Simulation summary

formula	symmetry	system	theory	result
tetragonal HfZr3Zn2	P4mm, tetragonal	in the HfZr3Cu2 lattice	DFT-PBEsol	average DOS within approximately ±0.2 eV of the Fermi level 1.005 states/eV per atom
rhombohedral Mo2AuC	R-3m, rhombohedral	-	SOGGA	volume per atom 14 Å3/atom